Simulation summary

Calculations on one CO2 molecule in organosilicate glass (SiCOH) with 25% of its bridges as Si-CH2-Si (Si32C16O48H32 model) (at one cell's lowest site, centred 3.02 Å from the nearest atom of the undisturbed glass, closest contact O to H 2.64 Å) with r2SCAN on r2SCAN+rVV10 geometries (remark: not checked against measurements; the glass is a bond-switching model) yield a solution energy E_sol (gas-phase reference, negative = bound) of -0.18 eV.
Calculations on the gas-phase dissociative ionization e⁻ + CrF2 → CrF⁺ + F + 2 e⁻ with B2GP-PLYP-D3(BJ)//ωB97X-D3(BJ) (remark: not checked against measurements) yield a thermodynamic energy threshold E_thr at 0 K of 13.11 eV.